Simulation summary

r2SCAN+rVV10 run on barium squarate [I4/mcm] finished: net magnetization = 0.00 μ_B/atom
r2SCAN, for the best-conducting or the mean polarisation run on Heusler Cu2HfAl [Fm-3m] finished: photon energy at which the interband ε_2 reaches 1 for the best-conducting or the mean polarization = 0.48 eV, lowest plasmon resonance energy (max-conductivity or avg. polarization) = 16.36 eV
HSE06+D3 run on LiBa(CO3)F [P-6c2] finished: net magnetization = 0.00 μ_B/atom
PBEsol, for the best-conducting or the mean polarisation run on PdAsS [Pca21], wavelength: 633, thickness: 10 finished: lowest plasmon resonance energy (max-conductivity or avg. polarization) = 20.08 eV
optB86b-vdW run on YBrF [R-3m] finished: formation energy = -2.64 eV/atom
r2SCAN, of the electrons alone run on Na2TlAlTe4 [I-42m] finished: birefringence = 0.563, refractive index (RI) = 3.075
r²SCAN run on magnesium indium selenide [P-42m] (remark: without LO-TO splitting) finished: highest-frequency Γ mode without LO–TO splitting = 290 cm^-1
HSE06 run on Cs6PtTe2 [P-62m] finished: calculated E_gap = 2.28 eV
r²SCAN run on CaZrN2 [R-3m] finished: average volume per atom = 13.3 Å3/atom
r²SCAN run on Rb2CaNiH6 [Fm-3m] finished: maximum on-site magnetic moment = 1.28 Bohr magnetons, J_s = 0.00 T, energetic preference for ferromagnetism over the lowest-lying alternative ordering = -35 meV per magnetic atom
r²SCAN run on MgAl2B6 [P6/mmm] finished: net magnetization = 0.00 μ_B/atom
r²SCAN run on Na2GeS3 [Cmc2_1] finished: net magnetization = 0.00 μ_B/atom